## cubic VCo intermetallic (space group #221), (100)-oriented surface
r2SCAN results
specific surface energy: 2.87 J/m^2

## Al2S3 (space group R-3c)
a model fitted to full electron-phonon transport (PBEsol, on bands fitted to HSE06's) results
(S²σ)_max for holes: 16 μW/(cm K²)

## orthorhombic Cu₂AgAsS₄ (space group #31)
HSE06 results
formation energy per atom: -0.26 eV atom⁻¹

## trigonal magnesium vanadium oxide Mg₂VO₃ (space group #164)
r2SCAN+U results
lowest optical phonon frequency: 212 cm⁻¹

## CaAlF5 (space group P21/c)
r2SCAN results
total magnetic moment per atom: 0.00 μB per atom

## rhombohedral magnesium gallium selenide Mg₃Ga₂Se₆ (space group #146)
r2SCAN+rVV10 results
volumetric mass density: 3.98 g/cm^3
decomposition energy ΔE_d (compound minus competing phases): 52 meV atom⁻¹
cohesive energy E_c: 3.58 eV atom⁻¹

## trigonal strontium iridium oxide SrIr₂O₆ (space group #162)
r2SCAN+DMFT at 600 K with no U on the anions, paramagnetic, from the conductivity under 0.5 eV results
remark: as a metal, which may be false
effective plasma frequency ω_p from the DMFT optical spectral weight below 0.5 eV: 2.10 eV

## tetragonal cesium molybdenum nitride Cs₃Mo₂N₅ (space group #80)
HSE06 results
computed minimum vertical gap between the valence and conduction bands: 2.51 eV

## cubic Y₄MnGa₁₂ intermetallic (space group #229)
r2SCAN results
plasma frequency anisotropy ω_p,mid/ω_p,max along the principal axes: 1
flat-surface solar absorptance: 34 %
visible light transmittance of a film 10 nm thick: 16 %
localized surface plasmon resonance quality factor −ε_1/ε_2 at 300 nm: 0.57
reflectivity at 300 nm: 58 %
polarization-dependent reflectance difference (300 nm): 0 points

## Zr2Se2S (space group C2/m), (010) surface
r2SCAN results
work function φ: 4.27 eV

## triclinic Ca₄RhIn intermetallic (space group #2)
r2SCAN results
volume: 29.7 Å3/atom

## monoclinic Sc₂CuAl₂ intermetallic (space group #12)
r2SCAN results
volumetric mass density: 3.70 g/cm^3
decomposition energy ΔE_d (compound minus competing phases): 70 meV atom⁻¹
cohesive energy E_c: 4.24 eV atom⁻¹
electronic density of states at the Fermi level N(E_F): 0.62 per eV per atom

## monoclinic yttrium molybdenum boride YMoB₃ (space group #11)
r2SCAN results
volumetric mass density: 6.27 g/cm^3
decomposition energy ΔE_d (compound minus competing phases): -39 meV atom⁻¹
cohesive energy E_c: 6.31 eV atom⁻¹
electronic density of states at the Fermi level N(E_F): 0.20 per eV per atom

## Bi2InTe4 (space group R-3m)
r2SCAN+rVV10 results
formation energy per atom: -0.28 eV atom⁻¹

## cubic rubidium palladium fluoride Rb₃Pd₄F₁₂ (space group #229)
r2SCAN results
total magnetic moment per atom: 0.00 μB per atom

## thiospinel Ti₂CuS₄
r2SCAN results
√⟨v_F²⟩: 2.87 10⁵ m/s
plasma energy along the a direction: 2.31 eV
ω_p (E ∥ b): 2.31 eV
unscreened plasma frequency along c: 2.31 eV

## monoclinic Bi₃SbTe₂ (space group #15), (001)-oriented surface
r2SCAN+rVV10 results
specific surface energy: 0.39 J/m^2

## orthorhombic lithium calcium nitride LiCaN (space group #62)
optB86b-vdW results
total magnetic moment per atom: 0.00 μB per atom

## tetragonal TiFeSbO₆ (space group #102)
r2SCAN+U results
largest site-resolved magnetic moment: 4.04 μB
net magnetization: 0.00 T
min(E_non-FM) − E_FM: -10 meV per magnetic atom

## tetragonal Pa₃Ni₂B₂N₃ (space group #139)
r2SCAN, from the optical spectrum results
ω_p,intra: 3.00 eV

## Ag2HgGeSeS3 (space group Cm), (001) surface
r2SCAN results
specific surface energy: 0.28 J/m^2

## monoclinic gadolinium manganese carbide Gd₂Mn₂C₃ (space group #12)
r2SCAN results
volumetric mass density: 8.02 g/cm^3
decomposition energy ΔE_d (compound minus competing phases): 32 meV atom⁻¹
cohesive energy E_c: 5.62 eV atom⁻¹
electronic density of states at the Fermi level N(E_F): 0.23 per eV per atom

## rhombohedral Cs₂SrC₂O₆ (space group #166), (0001)-oriented surface
r2SCAN results
VBM depth below vacuum: 3.73 eV

## orthorhombic hafnium copper germanide Hf₂CuGe₄ (space group #63)
LDA results
rigidity modulus: 86 GPa
E-modulus: 214 GPa